Computed values

HfZrTaSe6 (R3); PET-OMAD-S (machine-learned potential) (remark: doubtful: it includes the strain energy of another functional's geometry); alloy formation enthalpy from the R3̄ parent compounds Zr₂TaSe₆ and Hf₂TaSe₆: 0.236 meV per atom